When tetragonal BaCaF (P4/nmm) is calculated with r2SCAN+rVV10, the average Ba Bader charge is 0.25 e, the average Ca Bader charge is 0.74 e and the average F Bader charge is -0.92 e.
When monoclinic Ac2SbTe6Tl3 (C2/m) is calculated with r2SCAN+rVV10, the average Tl Bader charge is 0.47 e, the average Ac Bader charge is 1.88 e, the average Sb Bader charge is 0.71 e and the average Te Bader charge is -0.98 e.
When orthorhombic Ge3La2Ni (Fmmm) is calculated with r²SCAN, the average La Bader charge is 1.51 e, the average Ni Bader charge is -0.59 e and the average Ge Bader charge is -0.81 e.
We ran r²SCAN on Li4TlSbO6 (C2) and found that its average Li Bader charge is 0.91 e, its average Tl Bader charge is 1.56 e, its average Sb Bader charge is 2.97 e and its average O Bader charge is -1.36 e.
We ran r2SCAN+rVV10 on Li2TlInCl6 (R-3) and found that its average Li Bader charge is 0.91 e, its average Tl Bader charge is 0.80 e, its average In Bader charge is 1.75 e and its average Cl Bader charge is -0.73 e.
We ran r2SCAN+U on KNiOs2O8 (C2/m) and found that its average K Bader charge is 0.88 e, its average Ni Bader charge is 1.41 e, its average Os Bader charge is 2.52 e and its average O Bader charge is -0.92 e.
We ran r²SCAN on tetragonal Ga4Pd3SiSr2 (P-4m2) and found that its average Sr Bader charge is 1.40 e, its average Pd Bader charge is -0.95 e, its average Ga Bader charge is 0.13 e and its average Si Bader charge is -0.44 e.
We ran r²SCAN on tetragonal AsGaPd6 (P4/mmm) and found that its average Pd Bader charge is -0.15 e, its average Ga Bader charge is 0.68 e and its average As Bader charge is 0.21 e.
We ran r²SCAN on rhombohedral ordered MgIn0.5Al0.5 (R-3m) and found that its average Mg Bader charge is 1.41 e, its average In Bader charge is -1.26 e and its average Al Bader charge is -1.55 e.
We ran r²SCAN on monoclinic Co5NaS8 (C2/m) and found that its average Na Bader charge is 0.88 e, its average Co Bader charge is 0.80 e and its average S Bader charge is -0.61 e.
When trigonal AgPd3Pt6 (P-3m1) is calculated with r²SCAN, the average Pd Bader charge is 0.11 e, the average Pt Bader charge is -0.09 e and the average Ag Bader charge is 0.22 e.
When TaRu2P (Pnma) is calculated with r²SCAN, the average Ta Bader charge is 1.46 e, the average Ru Bader charge is -0.39 e and the average P Bader charge is -0.67 e.
When orthorhombic AsKMoO6 (Pnma) is calculated with r²SCAN, the average K Bader charge is 0.89 e, the average Mo Bader charge is 2.83 e, the average As Bader charge is 2.85 e and the average O Bader charge is -1.10 e.
When orthorhombic AsCl13PTa (Cmc2_1) is calculated with r2SCAN+rVV10, the average Ta Bader charge is 2.62 e, the average As Bader charge is 1.38 e, the average P Bader charge is 2.98 e and the average Cl Bader charge is -0.54 e.
We ran r²SCAN on tetragonal BaRhSn5 (P4/mmm) and found that its average Ba Bader charge is 1.11 e, its average Rh Bader charge is -0.84 e and its average Sn Bader charge is -0.05 e.
When Sc5Co2 (C2/c) is calculated with r²SCAN, the average Sc Bader charge is 1.17 e and the average Co Bader charge is -2.94 e.
When monoclinic AgBr5Pb2 (C2/c) is calculated with r2SCAN+rVV10, the average Ag Bader charge is 0.51 e, the average Pb Bader charge is 1.24 e and the average Br Bader charge is -0.60 e.
We ran r²SCAN on trigonal AlCaO6Te (P-31c) and found that its average Ca Bader charge is 1.67 e, its average Al Bader charge is 2.59 e, its average Te Bader charge is 3.44 e and its average O Bader charge is -1.28 e.
We ran r²SCAN on Sc5HfZr2 (Pbam) and found that its average Sc Bader charge is 0.94 e, its average Hf Bader charge is -1.76 e and its average Zr Bader charge is -1.46 e.
We ran r²SCAN on orthorhombic Co6HfMn6 (Immm) and found that its average Hf Bader charge is 1.43 e, its average Mn Bader charge is 0.24 e and its average Co Bader charge is -0.48 e.
When monoclinic Ag2O8Pt3 (C2/m) is calculated with r²SCAN, the average Ag Bader charge is 0.91 e, the average Pt Bader charge is 1.66 e and the average O Bader charge is -0.85 e.
When tetragonal NbPt14Rh (P4/mmm) is calculated with r²SCAN, the average Nb Bader charge is 1.76 e, the average Rh Bader charge is 0.29 e and the average Pt Bader charge is -0.15 e.
We ran r²SCAN on monoclinic CTiW (P2_1/c) and found that its average Ti Bader charge is 1.45 e, its average W Bader charge is 0.33 e and its average C Bader charge is -1.79 e.
We ran r²SCAN on rhombohedral Na4O8Pt3 (R-3m) and found that its average Na Bader charge is 0.87 e, its average Pt Bader charge is 1.55 e and its average O Bader charge is -1.02 e.
When tetragonal FeVZn2 (I4/mmm) is calculated with r²SCAN, the average V Bader charge is 0.79 e, the average Fe Bader charge is -0.32 e and the average Zn Bader charge is -0.23 e.
When orthorhombic Au3Ba2Cu (Fmmm) is calculated with r²SCAN, the average Ba Bader charge is 1.34 e, the average Cu Bader charge is -0.18 e and the average Au Bader charge is -0.83 e.
We ran r2SCAN+U+rVV10 on monoclinic Cl5MnPb (C2/c) and found that its average Pb Bader charge is 1.37 e, its average Mn Bader charge is 1.60 e and its average Cl Bader charge is -0.59 e.
We ran r²SCAN on ScHfCu4 (P4/mmm) and found that its average Sc Bader charge is 1.52 e, its average Hf Bader charge is 1.45 e and its average Cu Bader charge is -0.74 e.
We ran r²SCAN on tetragonal Au5BrRb8 (I-4) and found that its average Rb Bader charge is 0.74 e, its average Au Bader charge is -1.01 e and its average Br Bader charge is -0.87 e.
When tetragonal Bi2NY4 (I4/mmm) is calculated with r2SCAN+rVV10, the average Y Bader charge is 1.51 e, the average Bi Bader charge is -2.01 e and the average N Bader charge is -2.03 e.
We ran r²SCAN on MoFe4Ru (F-43m) and found that its average Mo Bader charge is 0.60 e, its average Fe Bader charge is -0.02 e and its average Ru Bader charge is -0.50 e.
We ran r²SCAN on monoclinic Cu2RhSc8 (C2/m) and found that its average Sc Bader charge is 1.20 e, its average Rh Bader charge is -3.74 e and its average Cu Bader charge is -2.95 e.